Computed values

| Crystal | Space group | Method | Result | lab value |
|---|---|---|---|---|
| Ca₆Pd₅Cu | Immm | r2SCAN | Pd 4d orbital occupancy per atom 9.7; occupied Pd 4d band center relative to the Fermi level -2.71 eV; Cu 3d orbital occupancy per atom 9.9; occupied Cu 3d band center relative to the Fermi level -2.73 eV | - |
| yttrium iron garnet (Y₃Fe₅O₁₂) | - | r²SCAN+SOC | μ₀M_spin 0.24 T | saturation magnetisation = 0.18 T (garnet, saturation) |
| C24H16FeN10Se2 | P-1 | r²SCAN+rVV10 | E_form 0.1 eV per atom | - |
| YTi3Bi4 | Fmmm | r2SCAN | elastic stiffness C44 52.1 GPa; elastic stiffness C55 43.3 GPa; elastic stiffness C66 54.9 GPa | - |
| La₂PdCu₃Sn₄ | P4̄m2 | r2SCAN | average Bader charge of La 1.54 e; average Bader charge of Pd -0.88 e; average Bader charge of Cu -0.43 e; average Bader charge of Sn -0.23 e | - |
| SrLa2As3 | P-3m1 | r²SCAN+rVV10 | bulk modulus 58 GPa | - |
| HfCoRhIn | F4̄3m | r2SCAN | CIELAB lightness 74; a* (CIELAB colour) -5; CIELAB b* 3; chroma (C*_ab) 6 | - |
| LaZrTa₃O₁₁ | C2 | r2SCAN | cohesive energy per atom with spin-orbit coupling (SOC) 7.34 eV per atom | - |
| MgFeV(P₂O₇)₂ | P1 | HSE06 | calculated lowest direct bandgap 2.45 eV | - |
| C₁₄H₉NOS | P2₁ | HSE06 | calculated lowest direct bandgap 3.49 eV; calculated band-gap energy (incl. SOC) 3.44 eV | - |
| KGdCuO₃ | C2/m | r2SCAN | volume per atom 14 A^3/atom | - |
| Rb₇Au₃O₂ | I4/mmm | r²SCAN shifted to the HSE06 gap | calculated absorption onset relative to the band gap 0.09 eV; E_onset (direct absorption, α = 10/μm) 3.85 eV; 589 nm absorption coefficient due to k-conserving transitions 6.7 per μm; ideal solar cell efficiency η (thickness L = 0.5 μm, direct absorption) 29.0 % | - |